Simulation summary

Within DFT-LDA, a sheet of CdAt2 [P-3m1] (1 layer) is found to have an ionization energy of 6.10 eV. Ti2Nb2C3N [R-3m] was studied in SevenNet-0 (machine-learned potential) (remark: without LO-TO splitting), where its highest zone-center phonon frequency equals 623 cm-1. Within r²SCAN+SOC, a (110) slab of HfS (hafnium monosulfide) [I4_1md, #109] (11.9 Å thick film) is found to have an electron affinity of 2.83 eV. The (11-20) surface of Ti4CuGaN2 [P-6m2] (7.4 Å film) was studied in DFT (PBEsol), where its density of states within about 0.2 eV of the Fermi level equals 0.654 states/eV per atom. A (010) slab of Ti3TaW4 [Cmm2, #35] (9.0 Å thick film) was studied in HISS (remark: doubtful: it includes the strain energy of another functional's geometry), where its surface energy equals 3.02 J/m2. Neutral antisite Fe on the Hf sublattice in HfFeCo4 [F-43m, #216] (24-atom supercell, elemental reference states) was studied in HSE06 hybrid DFT (remark: doubtful: it includes the strain energy of another functional's geometry), where its formation energy equals 0.71 eV. Within r2SCAN meta-GGA, a (110) slab of PbPo (lead polonide) [Fm-3m, #225] (13.9 Å thick film) is found to have an electron affinity of 4.01 eV. A neutral Ba-site vacancy (site 4 of 4) in Ba7Sb4O [C2/m, #12] (36 atoms/cell) was studied in DD-RSH-CAM, where its computed widest gap near the Fermi level equals 0.969 eV, its net spin moment of the cell equals 2 μB and its largest spin moment on one atom equals 0.299 μB. Within r2SCAN meta-GGA, neutral antisite Zr on the Hf sublattice in HfZrO [P3m1, #156] (27-atom supercell, elemental reference states) is found to have a formation energy of -0.02 eV. A 2D sheet of Mo3S2Se3Te [Cm, #8] (1 ML) was studied in r²SCAN+D3(BJ)-ATM+SOC, where its mean electron effective mass equals 0.50 m_e. Within r2SCAN meta-GGA, a neutral Ge-site vacancy (site 4 of 4) in ordered Sn0.3Ge0.7 [I-4m2, #119] (30 atoms/cell) is found to have a density of states within about 0.4 eV of the Fermi level of 0.185 states/eV per atom. W2SeTe3 [P-6m2] was studied in MS-PBEl, where its computed widest gap near the Fermi level equals 0.317 eV and its computed gap between filled and empty levels equals 0.317 eV. A 2D sheet of InSb3S2Te4 [P1, #1] (1 ML) was studied in r²SCAN+D3(BJ), where its cleavage energy equals 0.29 J/m2. A (110) slab of NbRhAu [I4mm, #107] (11.9 Å thick film) was studied in mBEEF (remark: doubtful: it includes the strain energy of another functional's geometry), where its surface energy equals 1.47 J/m2. Co2PdCu3Sn2 [Fmmm] was studied in DFT (PBEsol), where its formation energy equals -0.03 eV/atom. Within r²SCAN+SOC, a neutral Zr-site vacancy (site 2 of 2) in Zr4NbN5 [R-3m, #166] (30 atoms/cell) is found to have a density of states within about 0.4 eV of the Fermi level of 0.310 states/eV per atom. W substituting for Ti (13-fold site) in Ti6FeIn2 [P-62m] (1 in 18) was studied in DFT (PBEsol), where its substitution energy equals 1.06 eV. The neutral O interstitial in TaMo [P4/nmm, #129] (32 atoms/cell) was studied in r²SCAN+rVV10, where its density of states within about 0.4 eV of the Fermi level equals 0.630 states/eV per atom. Within DFT (PBEsol), vanadium at the Cr position in CrHfCN [Cm, #8] (1 of 8 replaced) (remark: doubtful: the moment doesn't fit the electron count, so bands are partly filled on this k-mesh) is found to have a net spin moment of the cell of 1.137 μB and a largest spin moment on one atom of 1.847 μB. Within r2SCAN meta-GGA, AgSn4Sb5 [I4/mmm, #139] is found to have a density of states within about 0.4 eV of the Fermi level of 0.473 states/eV per atom. Within PET-OMAD-S (machine-learned potential), In4AlGaAs4Sb2 [C2/m, #12] is found to have a transverse speed of sound in a polycrystal of 1.874 km/s and an elastic Debye temperature of 221.1 K. A (010) slab of ordered Ga0.6Al0.4P0.2As0.8 [Cm, #8] (6.0 Å thick film) was studied in r²SCAN+D3(BJ)-ATM, where its computed band gap equals 0.60 eV. Within rev-vdW-DF2, neutral antisite Ru on the Bi sublattice (site 1 of 2) in NaRuBi2O6 [R3, #146] (30 atoms/cell) is found to have a density of states within about 0.4 eV of the Fermi level of 0.531 states/eV per atom. Within r²SCAN+D3(BJ), a neutral Hg-site vacancy (site 2 of 3) in Cd2Hg3ZnSe6 [P3m1, #156] (36 atoms/cell) (remark: doubtful: the moment doesn't fit the electron count, so bands are partly filled on this k-mesh) is found to have a net spin moment of the cell of 0.758 μB and a largest spin moment on one atom of 0.088 μB. A neutral H interstitial in Zn3Sn2O7 [Cmc21] (48-atom cell, from the pure elements) was studied in HSE06 hybrid DFT (remark: doubtful: it includes the strain energy of another functional's geometry), where its formation energy equals 0.97 eV. Within DFT (PBEsol), a 2D sheet of MgBrAt [C2/m, #12] (2-layer) is found to have an electron affinity of 3.01 eV. Within HSE06+D3(BJ), Ti2PSe2 [R-3m, #166] (remark: doubtful: it includes the strain energy of another functional's geometry) is found to have a formation energy of -1.29 eV/atom. A neutral Mg-on-Ti antisite in MgTi2Pt2 [P4/mbm] (30-atom cell, from the pure elements) was studied in DFT (PBEsol), where its formation energy equals 0.58 eV. Within MVS, Hf substituting for Y (14-fold site) in Y5Ir3 [P63/mcm] (1 in 20) is found to have a density of states within about 0.4 eV of the Fermi level of 0.721 states/eV per atom. Within DFT-LDA, Sb substituting for Se in Cd7S5Se2 [I-4m2] (1 in 4) (remark: doubtful: it includes the strain energy of another functional's geometry) is found to have a substitution energy of 2.00 eV. A (001) slab of ZnO (zinc(II) oxide) [Pbca, #61] (8.4 Å thick film) was studied in r2SCAN meta-GGA, where its computed band gap equals 1.61 eV. As measured, bulk ZnO (P63mc) has a band gap of 3.3 eV (298 K). Within PBEsol+SOC, U2PtC2 [I4/mmm] is found to have a density of states within about 0.4 eV of the Fermi level of 1.882 states/eV per atom, a largest spin moment on one atom of 0.854 μB and a largest orbital moment on one atom, in size of 0.789 μB.